First-principles data

According to rev-vdW-DF2, a bilayer of MoSiGeN4 (N-Ge-N-Mo-N-Si-N from the bottom) on WSi2N4 in AbBcBbA BcCaCcB stacking (sites lettered from the bottom, anions in capitals, strained to a common lattice) (remark: not checked against measurements) has a calculated bandgap energy of 0.63 eV.
At the HSE06 on r2SCAN+rVV10 geometries level, Y-doped ferroelectric orthorhombic HfO2 (Pca2_1) with 12.5% of the cations substituted, the dopants clustered on neighboring sites and charge-compensating vacancies on 3.12% of the O sites (stress-free, Hf28Y4O62 cell, uniform polarization reversal with the polar and spacer layers swapping roles) shows a calculated bandgap energy (at the transition state) of 5.45 eV.
At the HSE06 on r2SCAN+rVV10 geometries level, the polar Pca2₁ phase of HfO2 with 6.25 cat.% Gd and compensating vacancies on 1.56% of O sites (clamped to the polar phase's (111) plane at -3% biaxial strain, in its own lowest orientation, one quasi-random Hf30Gd2O63 cell) (remark: not checked against measurements; 4f levels left out) shows a calculated bandgap energy (counting any defect levels) of 5.49 eV.
According to HSE06 on r2SCAN+rVV10 geometries, europium-doped ZrO2, antipolar orthorhombic phase (Pbca), 6.25% of cation sites doped, 1.56% of oxygen sites vacant as compensation (stress-free, one quasi-random Zr30Eu2O63 cell) (remark: not checked against measurements; 4f levels left out) has a calculated bandgap energy (counting any defect levels) of 4.92 eV.
At the HSE06 on r2SCAN+rVV10 geometries level, B3-type AlN with cation-site occupancies of 8.33% Be and 8.33% Ge (stress-free, one quasi-random Al40Be4Ge4N48 cell) (remark: this method missed its lab check) shows a calculated bandgap energy (counting any defect levels) of 3.98 eV.
At the LDA level, Al,Ta co-doped antipolar orthorhombic Pbca ZrO2 with 6.25% Al and 6.25% Ta on the cation sites (clamped to the polar phase's (001) plane at -2% biaxial strain, in its own lowest orientation, one quasi-random Zr28Al2Ta2O64 cell) (remark: not checked against measurements) shows a calculated bandgap energy (counting any defect levels) of 3.48 eV.
According to LDA, Pca21-phase HfO2 with lanthanum on 6.25% of its cation sites, 1.56% of its O sites vacant to compensate and a further 3.12% vacant without compensation (stress-free, one quasi-random Hf30La2O61 cell) (remark: not checked against measurements) has a calculated bandgap energy (counting any defect levels) of 0.27 eV.
According to r2SCAN+rVV10, N:HfO2 (antipolar Pbca, N on 3.12% of anion sites, compensating V_O on 1.56% of O sites) (clamped to the polar phase's (111) plane at +2% biaxial strain, in its own lowest orientation, Hf32O61N2 cell) (remark: not checked against measurements) has a calculated bandgap energy (counting any defect levels) of 3.85 eV.
At the HSE06 on r2SCAN+rVV10 geometries level, wz-GaN:Zn,Hf with 8.33% Zn and 8.33% Hf as percentages of all cation sites ((0001) film at 0% biaxial strain, one quasi-random Ga40Zn4Hf4N48 cell, uniform polarization reversal through the layered hexagonal structure) shows a calculated bandgap energy (at the transition state) of 2.74 eV.
At the LDA level, anatase TiO2:Ga,Sb (1 Ga and 1 Sb at Ti sites, 16-formula-unit cell) (lowest arrangement found, stress-free, space group Pm) (remark: not checked against measurements) shows a calculated bandgap energy of 2.23 eV.
According to HSE06 on r2SCAN+rVV10 geometries, the polar o-phase of ZrO2 (Pca2₁) ((011) film at -1% biaxial strain, lowest unconstrained path found for polarization reversal in 32 formula units) has a calculated bandgap energy (at the transition state) of 5.61 eV.
At the HSE06 on r2SCAN+rVV10 geometries level, wurtzite-type ZnO with cobalt substituted on 4.17% of the cation sites (stress-free, one quasi-random Zn46Co2O48 cell, uniform polarization reversal through the layered hexagonal structure) (remark: a structure has almost no gap, so the k-mesh may be too coarse) shows a calculated bandgap energy (at the transition state) of 2.16 eV.
At the HSE06 on r2SCAN+rVV10 geometries level, Pca2_1 HfO2:(Y,Gd) with 6.25% Y and 6.25% Gd on the cation sublattice and 3.12% charge-compensating V_O on the O sublattice (stress-free, one quasi-random Hf28Y2Gd2O62 cell, uniform polarization reversal with oxygen crossing the cation planes, through Pbcm) (remark: 4f levels left out) shows a calculated bandgap energy (at the transition state) of 4.85 eV.
According to HSE06 on r2SCAN+rVV10 geometries, the polar Pca2₁ phase of HfO2 with 6.25 cat.% Y and compensating vacancies on 1.56% of O sites ((001) film at -2% biaxial strain, one quasi-random Hf30Y2O63 cell, uniform polarization reversal with the polar and spacer layers swapping roles) has a calculated bandgap energy (at the transition state) of 5.34 eV.
According to r2SCAN, Y,V co-doped antipolar orthorhombic Pbca HfO2 with 9.38% Y and 9.38% V on the cation sites (stress-free, one quasi-random Hf26Y3V3O64 cell) (remark: not checked against measurements) has a calculated bandgap energy (counting any defect levels) of 1.88 eV.
According to DD-PBE0 on r2SCAN+rVV10 geometries, a perovskite superlattice with BaTiO3 and BaZrO3 layered parallel to the (111) plane (1 and 1 cation planes in turn, stress-free, space group Fm-3m) (remark: not checked against measurements) has a calculated bandgap energy of 3.98 eV.